DFT results

Calculations on a Zn atom (bonded to 5 O; 3.95 Å from the defect) at an O vacancy holding two H (charge 0; as two H on metals; the missing O was bonded to 2 In and 2 Zn; nearest metals In at 1.9 Å, In at 2.2 Å, Zn at 2.3 Å, Zn at 2.3 Å and Ga at 3.4 Å) in a-InGaZnO4 at a low density of 5.24 g/cm³ with HSE06 on r2SCAN geometries (remark: such values missed their lab check; a learned potential made the glass) yield a quadrupole coupling C_Q of ⁶⁷Zn of 13.5 MHz. With LAK on r2SCAN geometries, we obtain for a Zn atom (bonded to 3 O; to 4 O without the defect; 1.81 Å from the defect) at an O vacancy (charge 0; the missing O was bonded to 1 In and 3 Zn; nearest metals Zn at 1.6 Å, Zn at 1.8 Å, In at 1.9 Å, Zn at 3.1 Å and Zn at 3.2 Å) in non-crystalline In-Zn oxide of metal composition In:Zn = 1:3 (remark: such values missed their lab check; a learned potential made the glass; it may ionize in a larger cell) a quadrupole coupling C_Q of ⁶⁷Zn of -18.2 MHz.